Computed values

Ru (space group P63/mmc, No. 194) (under uniaxial strain perpendicular to (0001), in-plane lattice parameters fixed) was studied in r2SCAN (remark: not checked against measurements; approximate; only a few wavevectors were tested), where its true stress at the first instability (by a soft phonon) equals 36.9 GPa and its engineering tensile strain at the first instability equals 7.2 %.
Within r2SCAN, InP (space group F-43m, No. 216) (uniaxial tension along [111] superimposed on a constant hydrostatic pressure of 4 GPa, other stress components relaxed, stress and strain relative to the hydrostatic state) (remark: not checked against measurements; approximate; only a few wavevectors were tested) is found to have a true stress at the first instability (by a soft phonon) of 16.7 GPa and an engineering tensile strain at the first instability of 16.6 %.
LiNbO3 (space group R3c, No. 161) (LiNbO3-type, uniaxial tension along [0001], other stress components relaxed) was studied in r2SCAN (remark: not checked against measurements; approximate; only a few wavevectors were tested), where its true stress at the first instability (an elastic one) equals 20.2 GPa and its engineering tensile strain at the first instability equals 11.6 %.
Within r2SCAN, AlRu (space group Pm-3m, No. 221) (under uniaxial compression along [100], all other stress components relaxed) (remark: not checked against measurements; approximate; only a few wavevectors were tested) is found to have a true stress at the first instability (by a soft phonon) of 78.8 GPa and an engineering compressive strain at the first instability of 17.2 %.
WSi2 (space group I4/mmm) (C11b structure, in tension along [101], other stresses relaxed) was studied in r2SCAN (remark: not checked against measurements; approximate; only a few wavevectors were tested), where its true stress at the first instability (by a soft phonon) equals 37.0 GPa and its engineering tensile strain at the first instability equals 11.3 %.
CoSi2 (space group Fm-3m, No. 225) (fluorite phase, constant 2 GPa hydrostatic tensile prestress, uniaxial tension along [111] with all other stresses relaxed, stress and strain measured from the prestressed state) was studied in r2SCAN (remark: not checked against measurements; approximate; only a few wavevectors were tested), where its true stress at the first instability (by a soft phonon) equals 32.1 GPa and its engineering tensile strain at the first instability equals 23.5 %.
C (space group Fd-3m, No. 227) (under (001)[110] shear, all other stress components relaxed) was studied in r2SCAN (remark: not checked against measurements; approximate; only a few wavevectors were tested), where its true stress at the first instability (an elastic one) equals 92.8 GPa and its engineering shear strain at the first instability equals 20.5 %.
Ta (space group Im-3m, No. 229) (under uniaxial compression along [111], all other stress components relaxed) was studied in r2SCAN (remark: not checked against measurements; approximate; only a few wavevectors were tested), where its true stress at the first instability (by a soft phonon) equals 20.3 GPa and its engineering compressive strain at the first instability equals 9.4 %.